{"formula": "4H-SiC", "sg": "P63mc", "case": "Al on Si's site next to interstitial H, 4H polytype, charge 0, Cs symmetry, atom: the defect's Al, with 1 H and 3 C as neighbours", "xc": "DFT-r2SCAN", "largest eigenvalue of the on-site force-constant matrix (all other atoms held fixed) [eV/Å²]": 27.0, "middle eigenvalue of the on-site force-constant matrix with all other atoms held fixed [eV/Å²]": 24.9, "on-site force constant along the softest direction (all other atoms fixed) [eV/Å²]": 8.60}
{"formula": "m-HfO2", "case": "Ti_Hf-N_O pair, charge +3, at a 3-fold site of O, C1 symmetry, atom: the defect's N, with 2 O, 1 Ti and 2 Hf as neighbours", "xc": "DFT-r2SCAN", "remark": "the structure may be metastable in r2SCAN", "largest eigenvalue of the on-site force-constant matrix (all other atoms held fixed) [eV/Å²]": 29.3, "middle eigenvalue of the on-site force-constant matrix with all other atoms held fixed [eV/Å²]": 23.7, "on-site force constant along the softest direction (all other atoms fixed) [eV/Å²]": 15.5}
{"formula": "α-quartz SiO2", "sg": "P3221", "case": "P on Si's site next to interstitial F, charge +1, C1 symmetry, atom: the defect's P, with 4 O as neighbours", "xc": "DFT-r2SCAN", "largest eigenvalue of the on-site force-constant matrix (all other atoms held fixed) [eV/Å²]": 72.0, "middle eigenvalue of the on-site force-constant matrix with all other atoms held fixed [eV/Å²]": 65.8, "on-site force constant along the softest direction (all other atoms fixed) [eV/Å²]": 62.4}
{"formula": "diamond cubic Si", "case": "O_i-H_i pair, charge +1, Cs symmetry, atom: the defect's H, with 2 Si as neighbours", "xc": "DFT-r2SCAN", "largest eigenvalue of the on-site force-constant matrix (all other atoms held fixed) [eV/Å²]": 13.9, "middle eigenvalue of the on-site force-constant matrix with all other atoms held fixed [eV/Å²]": 4.12, "on-site force constant along the softest direction (all other atoms fixed) [eV/Å²]": 0.71, "harmonic ZPE(H) − ZPE(D) [meV]": 61}
{"formula": "sapphire (Al2O3)", "case": "H_i-Mg_Al pair, charge 0, C1 symmetry, atom: the defect's H, with 1 O and 1 Mg as neighbours", "xc": "DFT-r2SCAN", "largest eigenvalue of the on-site force-constant matrix (all other atoms held fixed) [eV/Å²]": 33.2, "middle eigenvalue of the on-site force-constant matrix with all other atoms held fixed [eV/Å²]": 6.64, "on-site force constant along the softest direction (all other atoms fixed) [eV/Å²]": 3.50, "harmonic ZPE(H) − ZPE(D) [meV]": 94}
{"formula": "beta-Si3N4", "sg": "P63/m", "case": "P_Si-C_N pair, charge +1, Cs symmetry, atom: the defect's P, with 3 N and 1 C as neighbours", "xc": "DFT-r2SCAN", "largest eigenvalue of the on-site force-constant matrix (all other atoms held fixed) [eV/Å²]": 44.7, "middle eigenvalue of the on-site force-constant matrix with all other atoms held fixed [eV/Å²]": 42.8, "on-site force constant along the softest direction (all other atoms fixed) [eV/Å²]": 39.5}